{"compound": "Sc8ZrN6", "space_group": "No. 148", "method": "r2SCAN", "γ (most stable face and termination, N-rich limit) [J/m^2]": 1.58, "N-rich-limit work function ϕ of the energetically favoured termination of the easiest-to-form face [eV]": 4.52}